formula & case & method & Si(central)–Sb(leaving) bond length [Å] & new Si–F bond length [Å] & entering group–reaction centre–leaving group bond angle [deg] \\
\hline
second intermediate in the aqueous cleavage of the Si-Sb bond of SiH2(OH)-SbH2 (a cluster model of antimony-doped silicon) by F⁻ with NH4⁺ & 3 further explicit waters, etchant at 1 mol/L, its parts already together, associative path; at this point: with the bond broken and a new group on the center & B3LYP-D4/C-PCM & 4.405 & 1.626 & 99 \\